First-principles data

- Tl$_3$MnBr$_6$ [P$\bar{1}$]: r²SCAN+U+rVV10 distance to the next valence band of its spin 0.05 eV
- U$_2$Ga$_3$Al [P6$_3$/mmc]: r2SCAN absorption of a small sphere in water (400 to 700 nm) 11 μm²/μm³, absorption of a small sphere in water (700 to 1350 nm) 3.9 μm²/μm³
- PdSnI$_4$ [C2/c]: r²SCAN+rVV10 mean Bader charge (Pd) 0.16 e, mean Bader charge (Sn) 0.97 e, mean Bader charge (I) -0.28 e
- YFeC$_2$ [Cc]: r2SCAN mean Bader basin volume (Y) 13.7 Å³, mean Bader basin volume (Fe) 12.8 Å³, mean Bader basin volume (C) 11.4 Å³